First-principles data

Si [Fd-3m, No. 227], gold replacing silicon at the Shockley partial of 30° character, Burgers vector 1/6⟨112⟩, line along ⟨110⟩, glide plane (111), core structure: glide set, with its core atoms paired along the line, one defect per 15.4 Å of line / dielectric-dependent r2SCAN hybrid on r2SCAN geometries (remark: the same calculation in r2SCAN missed its lab check; may be wrong, to judge by measurements) / Eb to the dislocation (Eb > 0 attractive), EF at midgap, q_core = -1, q_bulk = 0 1.44 eV